* zinc zirconium nitride ZnZr6N3 (P21/m, #11): the RPA on formation and cohesion (on r2SCAN's orbitals) (remark: from hcp Zr) formation energy E_f at the RPA level -1.16 eV/atom
* titanium tungsten carbide Ti3WC4 (R-3m, #166): the RPA on formation and cohesion (on r2SCAN's orbitals) (remark: from hcp Ti) formation energy E_f at the RPA level -0.717 eV/atom
* titanium vanadium nitride TiVN (P4/nmm, #129): the RPA on formation and cohesion (on r2SCAN's orbitals) (remark: from hcp Ti) formation energy E_f at the RPA level -1.21 eV/atom
* HgWO4 (mercury tungstate) (C2/c, #15): the RPA on formation and cohesion (on r2SCAN's orbitals) formation energy E_f at the RPA level -1.64 eV/atom, RPA cohesive energy 4.75 eV/atom [measured: formation enthalpy = -937 kJ/mol (298 K)]
* BaS3 (barium trisulfide) (P-421m, #113): the RPA on formation and cohesion (on r2SCAN's orbitals) formation energy E_f at the RPA level -1.31 eV/atom, RPA cohesive energy 3.81 eV/atom
* B-tantala (C2/c, #15): the RPA on formation and cohesion (on r2SCAN's orbitals) formation energy E_f at the RPA level -3.00 eV/atom, RPA cohesive energy 7.06 eV/atom [measured: Ta2O5 (phase not stated): formation enthalpy = -2090 kJ/mol (298 K), cohesive energy = 7.16 eV per atom (atomization enthalpy at 298 K, from measured heats, thermochemical cycle)]
* Ti2Zn2In (Cmmm): the RPA on formation and cohesion (on r2SCAN's orbitals) (remark: from hcp Ti and fcc In) formation energy E_f at the RPA level -0.21 eV/atom
* CaRu3B2 (P6/mmm): the RPA on formation and cohesion (on r2SCAN's orbitals) formation energy E_f at the RPA level -0.19 eV/atom, RPA cohesive energy 5.60 eV/atom